Crystal & Case & Theory & Remark & Result \\
\hline
gaseous CrOF4 & name: tetrafluorooxochromium & G0W0@ωB97X-D3(BJ)//ωB97X-D3(BJ) & not checked against measurements & electron binding energy of occupied level 7, numbered downward from the highest with degenerate levels taken together 18.2 eV; electron binding energy of occupied level 8, numbered downward from the highest with degenerate levels taken together 18.4 eV; electron binding energy of occupied level 9, numbered downward from the highest with degenerate levels taken together 32.1 eV; electron binding energy of occupied level 10, numbered downward from the highest with degenerate levels taken together 36.9 eV \\
gaseous RuO2I & name: iododioxoruthenium & G0W0@ωB97X-D3(BJ)//ωB97X-D3(BJ) & not checked against measurements & electron binding energy of occupied level 7, numbered downward from the highest with degenerate levels taken together 12.5 eV; electron binding energy of occupied level 8, numbered downward from the highest with degenerate levels taken together 13.2 eV; electron binding energy of occupied level 9, numbered downward from the highest with degenerate levels taken together 13.9 eV; electron binding energy of occupied level 10, numbered downward from the highest with degenerate levels taken together 14.0 eV; electron binding energy of occupied level 11, numbered downward from the highest with degenerate levels taken together 15.1 eV; electron binding energy of occupied level 12, numbered downward from the highest with degenerate levels taken together 15.5 eV \\
gaseous OsCl & name: osmium monochloride & G0W0@ωB97X-D3(BJ)//ωB97X-D3(BJ) & not checked against measurements & electron binding energy of occupied level 7, numbered downward from the highest with degenerate levels taken together 12.0 eV; electron binding energy of occupied level 8, numbered downward from the highest with degenerate levels taken together 12.9 eV; electron binding energy of occupied level 9, numbered downward from the highest with degenerate levels taken together 13.5 eV; electron binding energy of occupied level 10, numbered downward from the highest with degenerate levels taken together 13.9 eV; electron binding energy of occupied level 11, numbered downward from the highest with degenerate levels taken together 24.8 eV \\
gaseous Cr(CO)5(PH3) & name: pentacarbonyl(phosphine)chromium & G0W0@ωB97X-D3(BJ)//ωB97X-D3(BJ) & not checked against measurements & electron binding energy of occupied level 7, numbered downward from the highest with degenerate levels taken together 14.7 eV; electron binding energy of occupied level 8, numbered downward from the highest with degenerate levels taken together 15.3 eV; electron binding energy of occupied level 9, numbered downward from the highest with degenerate levels taken together 15.8 eV; electron binding energy of occupied level 10, numbered downward from the highest with degenerate levels taken together 16.5 eV; electron binding energy of occupied level 11, numbered downward from the highest with degenerate levels taken together 18.6 eV; electron binding energy of occupied level 12, numbered downward from the highest with degenerate levels taken together 19.3 eV \\
gaseous MoO2Cl2(SMe2) & name: dichloro(dimethyl sulfide)dioxomolybdenum & G0W0@ωB97X-D3(BJ)//ωB97X-D3(BJ) & not checked against measurements & electron binding energy of occupied level 7, numbered downward from the highest with degenerate levels taken together 12.7 eV; electron binding energy of occupied level 8, numbered downward from the highest with degenerate levels taken together 13.3 eV; electron binding energy of occupied level 9, numbered downward from the highest with degenerate levels taken together 13.7 eV; electron binding energy of occupied level 10, numbered downward from the highest with degenerate levels taken together 13.9 eV; electron binding energy of occupied level 11, numbered downward from the highest with degenerate levels taken together 14.1 eV; electron binding energy of occupied level 12, numbered downward from the highest with degenerate levels taken together 14.7 eV \\
gaseous SbHBr & name: bromohydridoantimony & G0W0@ωB97X-D3(BJ)//ωB97X-D3(BJ) & not checked against measurements & electron binding energy of occupied level 7, numbered downward from the highest with degenerate levels taken together 17.5 eV; electron binding energy of occupied level 8, numbered downward from the highest with degenerate levels taken together 18.3 eV; electron binding energy of occupied level 9, numbered downward from the highest with degenerate levels taken together 24.0 eV \\
gaseous Ni(CO)2(NH3) & name: amminedicarbonylnickel & G0W0@ωB97X-D3(BJ)//ωB97X-D3(BJ) & not checked against measurements & electron binding energy of occupied level 7, numbered downward from the highest with degenerate levels taken together 14.0 eV; electron binding energy of occupied level 8, numbered downward from the highest with degenerate levels taken together 15.0 eV; electron binding energy of occupied level 9, numbered downward from the highest with degenerate levels taken together 18.1 eV; electron binding energy of occupied level 10, numbered downward from the highest with degenerate levels taken together 18.2 eV; electron binding energy of occupied level 11, numbered downward from the highest with degenerate levels taken together 29.2 eV; electron binding energy of occupied level 12, numbered downward from the highest with degenerate levels taken together 33.8 eV \\
gaseous ReOCl & name: chlorooxorhenium & G0W0@ωB97X-D3(BJ)//ωB97X-D3(BJ) & not checked against measurements & electron binding energy of occupied level 7, numbered downward from the highest with degenerate levels taken together 12.9 eV; electron binding energy of occupied level 8, numbered downward from the highest with degenerate levels taken together 13.2 eV; electron binding energy of occupied level 9, numbered downward from the highest with degenerate levels taken together 13.6 eV; electron binding energy of occupied level 10, numbered downward from the highest with degenerate levels taken together 14.2 eV; electron binding energy of occupied level 11, numbered downward from the highest with degenerate levels taken together 14.6 eV; electron binding energy of occupied level 12, numbered downward from the highest with degenerate levels taken together 15.3 eV \\
gaseous Mo(CO)5(PMe3) & name: pentacarbonyl(trimethylphosphine)molybdenum & G0W0@ωB97X-D3(BJ)//ωB97X-D3(BJ) & not checked against measurements & electron binding energy of occupied level 7, numbered downward from the highest with degenerate levels taken together 14.3 eV; electron binding energy of occupied level 8, numbered downward from the highest with degenerate levels taken together 14.6 eV; electron binding energy of occupied level 9, numbered downward from the highest with degenerate levels taken together 15.0 eV; electron binding energy of occupied level 10, numbered downward from the highest with degenerate levels taken together 15.1 eV; electron binding energy of occupied level 11, numbered downward from the highest with degenerate levels taken together 15.3 eV; electron binding energy of occupied level 12, numbered downward from the highest with degenerate levels taken together 15.4 eV \\
gaseous ZrCl3(dmp) & name: trichloro(3-dimethylaminopropyl)zirconium & G0W0@ωB97X-D3(BJ)//ωB97X-D3(BJ) & not checked against measurements & electron binding energy of occupied level 7, numbered downward from the highest with degenerate levels taken together 12.3 eV; electron binding energy of occupied level 8, numbered downward from the highest with degenerate levels taken together 12.6 eV; electron binding energy of occupied level 9, numbered downward from the highest with degenerate levels taken together 12.9 eV; electron binding energy of occupied level 10, numbered downward from the highest with degenerate levels taken together 13.4 eV; electron binding energy of occupied level 11, numbered downward from the highest with degenerate levels taken together 13.8 eV; electron binding energy of occupied level 12, numbered downward from the highest with degenerate levels taken together 14.2 eV \\
gaseous IrF(CO)3 & name: tricarbonylfluoroiridium & G0W0@ωB97X-D3(BJ)//ωB97X-D3(BJ) & not checked against measurements & electron binding energy of occupied level 7, numbered downward from the highest with degenerate levels taken together 13.3 eV; electron binding energy of occupied level 8, numbered downward from the highest with degenerate levels taken together 15.7 eV; electron binding energy of occupied level 9, numbered downward from the highest with degenerate levels taken together 16.4 eV; electron binding energy of occupied level 10, numbered downward from the highest with degenerate levels taken together 17.3 eV; electron binding energy of occupied level 11, numbered downward from the highest with degenerate levels taken together 17.5 eV; electron binding energy of occupied level 12, numbered downward from the highest with degenerate levels taken together 18.3 eV \\
gaseous cod & name: 1,5-cyclooctadiene & G0W0@ωB97X-D3(BJ)//ωB97X-D3(BJ) & - & electron binding energy of occupied level 7, numbered downward from the highest with degenerate levels taken together 13.9 eV; electron binding energy of occupied level 8, numbered downward from the highest with degenerate levels taken together 14.4 eV; electron binding energy of occupied level 9, numbered downward from the highest with degenerate levels taken together 15.0 eV; electron binding energy of occupied level 10, numbered downward from the highest with degenerate levels taken together 15.4 eV; electron binding energy of occupied level 11, numbered downward from the highest with degenerate levels taken together 16.3 eV; electron binding energy of occupied level 12, numbered downward from the highest with degenerate levels taken together 17.4 eV \\
gaseous CHF2CHF & name: 1,2,2-trifluoroethyl radical & G0W0@ωB97X-D3(BJ)//ωB97X-D3(BJ) & not checked against measurements & electron binding energy of occupied level 7, numbered downward from the highest with degenerate levels taken together 16.7 eV; electron binding energy of occupied level 8, numbered downward from the highest with degenerate levels taken together 17.7 eV; electron binding energy of occupied level 9, numbered downward from the highest with degenerate levels taken together 18.3 eV; electron binding energy of occupied level 10, numbered downward from the highest with degenerate levels taken together 19.2 eV; electron binding energy of occupied level 11, numbered downward from the highest with degenerate levels taken together 19.4 eV; electron binding energy of occupied level 12, numbered downward from the highest with degenerate levels taken together 19.9 eV \\
gaseous aniline & - & G0W0@ωB97X-D3(BJ)//ωB97X-D3(BJ) & - & electron binding energy of occupied level 7, numbered downward from the highest with degenerate levels taken together 14.3 eV; electron binding energy of occupied level 8, numbered downward from the highest with degenerate levels taken together 14.5 eV; electron binding energy of occupied level 9, numbered downward from the highest with degenerate levels taken together 14.8 eV; electron binding energy of occupied level 10, numbered downward from the highest with degenerate levels taken together 16.2 eV; electron binding energy of occupied level 11, numbered downward from the highest with degenerate levels taken together 17.2 eV; electron binding energy of occupied level 12, numbered downward from the highest with degenerate levels taken together 17.4 eV \\
gaseous GeH2(tBu) & name: (tert-butyl)dihydridogermanium & G0W0@ωB97X-D3(BJ)//ωB97X-D3(BJ) & not checked against measurements & electron binding energy of occupied level 7, numbered downward from the highest with degenerate levels taken together 13.3 eV; electron binding energy of occupied level 8, numbered downward from the highest with degenerate levels taken together 13.9 eV; electron binding energy of occupied level 9, numbered downward from the highest with degenerate levels taken together 15.0 eV; electron binding energy of occupied level 10, numbered downward from the highest with degenerate levels taken together 15.2 eV; electron binding energy of occupied level 11, numbered downward from the highest with degenerate levels taken together 16.9 eV; electron binding energy of occupied level 12, numbered downward from the highest with degenerate levels taken together 17.3 eV \\
gaseous Ir(O2CH)3 & name: tris(formato)iridium & G0W0@ωB97X-D3(BJ)//ωB97X-D3(BJ) & not checked against measurements & electron binding energy of occupied level 7, numbered downward from the highest with degenerate levels taken together 14.2 eV; electron binding energy of occupied level 8, numbered downward from the highest with degenerate levels taken together 15.5 eV; electron binding energy of occupied level 9, numbered downward from the highest with degenerate levels taken together 16.1 eV; electron binding energy of occupied level 10, numbered downward from the highest with degenerate levels taken together 16.7 eV; electron binding energy of occupied level 11, numbered downward from the highest with degenerate levels taken together 17.2 eV; electron binding energy of occupied level 12, numbered downward from the highest with degenerate levels taken together 17.7 eV \\
gaseous SeH(NCO) & name: hydrido(isocyanato)selenium & G0W0@ωB97X-D3(BJ)//ωB97X-D3(BJ) & - & electron binding energy of occupied level 7, numbered downward from the highest with degenerate levels taken together 16.8 eV; electron binding energy of occupied level 8, numbered downward from the highest with degenerate levels taken together 17.8 eV \\
gaseous W(CO)3 & name: tricarbonyltungsten & G0W0@ωB97X-D3(BJ)//ωB97X-D3(BJ) & not checked against measurements & electron binding energy of occupied level 7, numbered downward from the highest with degenerate levels taken together 17.8 eV; electron binding energy of occupied level 8, numbered downward from the highest with degenerate levels taken together 18.4 eV; electron binding energy of occupied level 9, numbered downward from the highest with degenerate levels taken together 33.3 eV \\
gaseous ZrCl4(NHMe2) & name: tetrachloro(dimethylamine)zirconium & G0W0@ωB97X-D3(BJ)//ωB97X-D3(BJ) & not checked against measurements & electron binding energy of occupied level 7, numbered downward from the highest with degenerate levels taken together 13.3 eV; electron binding energy of occupied level 8, numbered downward from the highest with degenerate levels taken together 14.3 eV; electron binding energy of occupied level 9, numbered downward from the highest with degenerate levels taken together 14.6 eV; electron binding energy of occupied level 10, numbered downward from the highest with degenerate levels taken together 15.1 eV; electron binding energy of occupied level 11, numbered downward from the highest with degenerate levels taken together 16.4 eV; electron binding energy of occupied level 12, numbered downward from the highest with degenerate levels taken together 17.0 eV \\
gaseous MoEtCl & name: chloro(ethyl)molybdenum & G0W0@ωB97X-D3(BJ)//ωB97X-D3(BJ) & not checked against measurements & electron binding energy of occupied level 7, numbered downward from the highest with degenerate levels taken together 11.3 eV; electron binding energy of occupied level 8, numbered downward from the highest with degenerate levels taken together 11.8 eV; electron binding energy of occupied level 9, numbered downward from the highest with degenerate levels taken together 13.4 eV; electron binding energy of occupied level 10, numbered downward from the highest with degenerate levels taken together 14.2 eV; electron binding energy of occupied level 11, numbered downward from the highest with degenerate levels taken together 15.7 eV; electron binding energy of occupied level 12, numbered downward from the highest with degenerate levels taken together 16.3 eV \\
gaseous IrI(CO) & name: carbonyliodoiridium & G0W0@ωB97X-D3(BJ)//ωB97X-D3(BJ) & not checked against measurements; a ground state's spin is unsure & electron binding energy of occupied level 7, numbered downward from the highest with degenerate levels taken together 11.1 eV; electron binding energy of occupied level 8, numbered downward from the highest with degenerate levels taken together 11.7 eV; electron binding energy of occupied level 9, numbered downward from the highest with degenerate levels taken together 11.9 eV; electron binding energy of occupied level 10, numbered downward from the highest with degenerate levels taken together 16.6 eV; electron binding energy of occupied level 11, numbered downward from the highest with degenerate levels taken together 17.1 eV; electron binding energy of occupied level 12, numbered downward from the highest with degenerate levels taken together 19.7 eV \\
gaseous Cu(nacnac)(NH3) & name: ammine(N,N'-dimethyl-2,4-pentanediiminato)copper & G0W0@ωB97X-D3(BJ)//ωB97X-D3(BJ) & not checked against measurements & electron binding energy of occupied level 7, numbered downward from the highest with degenerate levels taken together 9.8 eV; electron binding energy of occupied level 8, numbered downward from the highest with degenerate levels taken together 10.4 eV; electron binding energy of occupied level 9, numbered downward from the highest with degenerate levels taken together 10.7 eV; electron binding energy of occupied level 10, numbered downward from the highest with degenerate levels taken together 12.0 eV; electron binding energy of occupied level 11, numbered downward from the highest with degenerate levels taken together 12.1 eV; electron binding energy of occupied level 12, numbered downward from the highest with degenerate levels taken together 13.2 eV \\
gaseous AsH(iPr) & name: hydrido(isopropyl)arsenic & G0W0@ωB97X-D3(BJ)//ωB97X-D3(BJ) & not checked against measurements & electron binding energy of occupied level 7, numbered downward from the highest with degenerate levels taken together 13.9 eV; electron binding energy of occupied level 8, numbered downward from the highest with degenerate levels taken together 14.4 eV; electron binding energy of occupied level 9, numbered downward from the highest with degenerate levels taken together 15.0 eV; electron binding energy of occupied level 10, numbered downward from the highest with degenerate levels taken together 15.7 eV; electron binding energy of occupied level 11, numbered downward from the highest with degenerate levels taken together 18.1 eV; electron binding energy of occupied level 12, numbered downward from the highest with degenerate levels taken together 18.5 eV \\
gaseous Co(EtCp)2 & name: bis(ethylcyclopentadienyl)cobalt & G0W0@ωB97X-D3(BJ)//ωB97X-D3(BJ) & not checked against measurements & electron binding energy of occupied level 7, numbered downward from the highest with degenerate levels taken together 8.4 eV; electron binding energy of occupied level 8, numbered downward from the highest with degenerate levels taken together 8.5 eV; electron binding energy of occupied level 9, numbered downward from the highest with degenerate levels taken together 8.7 eV; electron binding energy of occupied level 10, numbered downward from the highest with degenerate levels taken together 8.7 eV; electron binding energy of occupied level 11, numbered downward from the highest with degenerate levels taken together 8.9 eV; electron binding energy of occupied level 12, numbered downward from the highest with degenerate levels taken together 9.2 eV \\